rev-vdW-DF2 predicts that adsorbed Mo(CH2CHCH2)3(CH2CHCH) on Mo(110) with preadsorbed O at 9.1 atoms/nm² (surface cell area 1.75 nm²) has a shortest adsorbate-surface Mo-Mo bond length of 2.59 Å, a minimum adsorbate–surface C–Mo distance of 2.20 Å, a maximum Mo-C bond length within the adsorbate of 2.57 Å, a maximum C-C bond length within the adsorbate of 1.49 Å and a Mo-H bond length of the adsorbed species of 2.03 Å.
r2SCAN+rVV10 gives the band of the Ge-H stretch of GeH bonded to Ge and two Si (one mode per cell) at the reacting site after the step SiHCl3(g) → SiCl3* + H* (at the two atoms of one dimer (bare Ge and bare Ge)) on (2×1) reconstruction of clean Si(001) (cell area 2.4 nm²) (remark: the product may have lower forms) a harm. freq. of 2078 cm^-1, a Morse-estimated fundamental ν01 of 1998 cm^-1 and a harmonic frequency with H replaced by D of 1479 cm^-1.
r2SCAN+rVV10 on rescaled rev-vdW-DF2 geometries predicts that Pd substituting for one Si atom in the first atomic plane of the Si-terminated (021) surface of TiSi2 in the C49 structure (axis setting a < c < b) (remark: the same calculation in rev-vdW-DF2 missed its lab check on pure metals; the real surface would probably be partly covered by its own adatoms; metastable, as the impurity lies lower away from the site) has an energy to replace one silicon atom with palladium using the elemental solids as reservoirs of -0.09 eV and a segregation energy relative to the equivalent site 5.4 Å below the surface (negative if this site is favored) of -0.68 eV.
r²SCAN predicts that the point defect Ni(i) in zinc-blende cadmium sulfide (No. 216) has a nickel Bader net charge at a total defect charge of +2 of 0.82 e, a nickel Bader net charge at a total defect charge of +1 of 0.46 e and a nickel Bader net charge at a total defect charge of 0 of 0.13 e.
r2SCAN+rVV10//rev-vdW-DF2 gives the reaction Ta(CH3)3Cl2* + H* → Ta(CH3)3Cl* + HCl* on Si-terminated TaSi2(10-12) precovered with 13.8 H per nm² (1.53 nm² cell) (remark: the same calculation in rev-vdW-DF2 missed its lab check on clean surfaces' barriers; the surface itself rearranges; the layer rearranges into a higher form than its reference, and a lower one may exist) an energy barrier measured from the isolated adsorbed reactants of 2.22 eV.
transition-state theory on HSE06-D3(BJ)//r2SCAN+rVV10 gives the etch step (*Ge)2(*GeH)Ge(SH) + H2O(g) → (*Ge)2Ge(OH)(SH) + *GeH2 (H2O breaking the Ge-Ge dimer bond) on germanium (100)-(2×1) whose dimers each hold one SH and one hydrogen, with all SH on the same side of the row (site Ge coordinated initially by S (2.26 Å) plus Ge (2.45, 2.46, 2.50 Å), 1.28 nm² surface cell) (remark: r2SCAN+rVV10 missed its lab check on barriers) a log10 of the reaction rate per free site (s⁻¹) from the gas at 1 Torr and 25 °C of -14.6, a log10 of the reaction rate per free site (s⁻¹) from the gas at 1 Torr and 250 °C of -7.5, a log10 of the reaction rate per free site (s⁻¹) from the gas at 1 Torr and 600 °C of -3.7, a common logarithm of the elementary-step rate constant in s⁻¹ at 25 °C, referenced to the adsorbed state of -10.1, a common logarithm of the elementary-step rate constant in s⁻¹ at 250 °C, referenced to the adsorbed state of -0.7 and a common logarithm of the elementary-step rate constant in s⁻¹ at 600 °C, referenced to the adsorbed state of 4.2.
RPBE-D3(0) on r2SCAN+rVV10 geometries predicts that a single C atom on a pristine freestanding 1H-MoS2 monolayer (at the transition state for permeation) (remark: bonds of the sheet break open) has a total spin moment Ms of 2 μ_B.
DD-PBE0 on HSE06 geometries gives Ca on Y's site next to Si on Y's site in cubic Y2O3 (Ia-3) (charge -1, spin 1/2, on the Y site with 6 O at a mean 2.28 Å and the Y site with 6 O at a mean 2.28 Å, about C1 symmetry, nucleus: O with 4 Y at 2.21 to 2.30 Å, 4.18 Å from the atom with the most spin) (remark: this charge is never the stable one) an a_iso(¹⁷O) of -14.6 MHz, a uniaxial hyperfine constant b of the oxygen-17 nucleus (A∥ = a + 2b) of -2.76 MHz and a ∫(ρ↑ − ρ↓) dV over the atom's Voronoi cell of 0.061 electrons.
RPBE on PBEsol geometries gives interstitial N at the ⟨100⟩ edge dislocation in Ta (Im-3m) (Burgers vector ⟨100⟩, line along ⟨011⟩, glide plane (011), one defect per 9.3 Å of line) (remark: the same calculation in r2SCAN missed its lab check) a defect–dislocation interaction energy, with attraction counted as positive of 0.53 eV.
HSE06-D3(BJ)//r2SCAN+rVV10 predicts that the etch step (*Ge)(*GeH)(*Si)Si(OH) + H2O(g) + H2O(g) → (*Ge)(*Si)Si(OH)2 + *GeH2 + H2O(g) (H2O breaking the Si-Ge dimer bond, with a second H2O as the proton's relay) on Si0.5Ge0.5(100)-(2×1):H (one H per dimer atom) (target Si bound before the step to O at 1.66 Å, another Si at 2.36 Å and two Ge neighbours at 2.40 and 2.46 Å, 2.46 Å bond severed, in-plane cell area 1.22 nm²) (remark: r2SCAN+rVV10 missed its lab check on barriers; one random arrangement of the alloy; the saddle may be that of another motion) has a barrier height ΔE‡ above the adsorbed pre-reaction complex of 1.03 eV, a transition-state energy relative to the separated reactants of 0.17 eV and a transition-state energy relative to the adsorbed products of 1.31 eV.
r²SCAN predicts that an O atom (bonded to 3 In and 1 Zn at 1.94 to 2.38 Å) in amorphous oxide with a metal composition of In:Ga:Zn = 10:1:1 (defect-free quenched configuration #5) (remark: such values missed their lab check; a learned potential made the glass) has a ¹⁷O quadrupolar coupling constant C_Q of -1.82 MHz and an electric-field-gradient (EFG) asymmetry η of 0.73.
optB88-vdW//rev-vdW-DF2 gives the reaction CHCHN* → C2H2* + N* on Al-terminated Ni2Al3(10-11) (remark: the same calculation in rev-vdW-DF2 missed its lab check; the surface itself rearranges; a much lower path may exist) an energy barrier for the surface reaction from the adsorbed initial state of 1.20 eV.
r2SCAN+rVV10 gives ZrO2, polar orthorhombic Pca21 structure, O sublattice 3.12% vacant with no charge compensation ((001) film at -2% biaxial strain (Zr32O62 cell), homogeneous polar-to-reversed-polar path via tetragonal symmetry) (remark: this method missed its lab check; real films switch at far lower fields) a forward intrinsic coercive field (maximum-slope estimate from the switching path) of 11.7 MV/cm and an intrinsic coercive field from the maximum slope of the switching path, backward of 11.5 MV/cm.
r²SCAN predicts that the Zr(Al)-Zn(Al) complex in wurtzite aluminum nitride (minimum-energy configuration at every charge state) (remark: not checked against measurements) has a P_min (q = +1, EF at VBM), lowest principal value of the elastic dipole tensor Pij (P > 0 for expansion) of 14.1 eV, a second-largest principal value of the elastic dipole tensor Pij at q = +1 with the Fermi level at the valence band edge (positive sign for expansion) of 16.3 eV and a largest principal value of the elastic dipole tensor in charge state +1 with the Fermi level at the VBM (positive for lattice expansion) of 16.5 eV.
r2SCAN-D4/SMD//B3LYP-D4 predicts that the solution-phase reaction Si(OH)2(CH3)(OSiH3) + NH2OH → CH4 + Si(OH)2(ONH2)(OSiH3) (solvent: water) (1 M in pure H2O, no dissociation, no explicit solvent waters) (remark: checked against only a few measurements) has a Gibbs free energy of reaction at 25 °C of -90.6 kJ mol⁻¹.
DD-PBE0 on HSE06 geometries predicts that the H(i)-Va(P) complex in zinc-blende gallium phosphide (charge +1, spin 1/2, about Cs symmetry, nucleus: Ga with 4 P at 2.36 Å, 3.86 Å from the atom with the most spin) (remark: this charge is never the stable one; the isotropic part lacks core polarization) has an isotropic hyperfine parameter a(⁶⁹Ga) of 82.5 MHz and a Ga-69 dipolar hyperfine constant A_dip (A∥ = A_iso + 2A_dip) of 4.97 MHz.